DFT results

[optB88-vdW//rev-vdW-DF2] the reaction Zn(C2H5)2* → Zn(C2H5)* + C2H5* on Mo(110) precovered with 10.7 F per nm², 1.12 nm² cell (remark: the same calculation in rev-vdW-DF2 missed its lab check on clean surfaces' barriers; the layer has a lower arrangement that the search missed; the layer rearranges into a higher form than its reference, and a lower one may exist; no saddle, as the path falls straight to the products): maximum energy along the proposed reaction path, relative to the gas-phase reactant = -1.37 eV
[r2SCAN+rVV10//rev-vdW-DF2] reaction Al(CH3)3* → Al(CH3)2* + CH3* on Al/Ni-terminated NiAl(110) precovered with 8.5 CO per nm², A = 0.94 nm² (remark: the same calculation in rev-vdW-DF2 missed its lab check on clean surfaces' barriers; the barrier may be far too high, as the top wasn't joined to the reactant; any barrier to entering the layer is left out; no saddle, as the path falls straight to the products): maximum energy along the proposed reaction path, relative to the gas-phase reactant = -0.13 eV
[RPBE//rev-vdW-DF2] reaction SiH2I2* → SiHI2* + H* on Si-terminated ZrSi2(021) (axes c < a < b) (remark: no saddle, as the path falls straight to the products; further bonds break past the saddle): maximum energy along the proposed reaction path, relative to the gas-phase reactant = 0.42 eV
[RPBE//rev-vdW-DF2] cleavage of iodine from surface-bound Al(CH₃)₂I, with Al(CH₃)₂ and I both staying adsorbed, on Al₃Ti(110) terminated by aluminum (remark: no saddle, as the path falls straight to the products; further bonds break past the saddle; the top lies below the separated reactants or products): maximum energy along the proposed reaction path, relative to the gas-phase reactant = -0.41 eV
[RPBE//rev-vdW-DF2] elementary step RhCl(PF₃)₂* → Rh(PF₃)₂* + Cl* on Si-covered Rh(111) with 10.2 preadsorbed Si atoms per nm², A = 1.57 nm² (remark: no saddle, as the path falls straight to the products): maximum energy along the proposed reaction path, relative to the gas-phase reactant = -2.43 eV
[rev-vdW-DF2] the reaction I2* → 2 I* on W(110) (remark: this method missed its lab check; no saddle, as the path falls straight to the products; a reactant or product has no intact minimum): maximum energy along the proposed reaction path, relative to the gas-phase reactant = -4.54 eV